Simulation summary

Within r2SCAN+rVV10, Ti3Zr in Cmmm (on the lattice of Sc3Zr) (remark: doubtful) is found to have an electronic density of states near the Fermi level (within about 0.2 eV) of 1.426 states/eV per atom, an average v_F of 2.401 10⁵ m/s, a spin polarisation near the Fermi level of 21.21 % and a highest spin moment of any atom of 1.190 μB.